Calculated properties

Li4FeSb2 [P-4m2] by DFT-r2SCAN => calculated band-gap energy 0.00 eV